Ga2AlNAs2 (P3m1) by TPSS → calculated electronic band gap 0.00 eV
CuAu-ordered GaAlN2 (P-4m2) by B3LYP → calculated electronic band gap 4.38 eV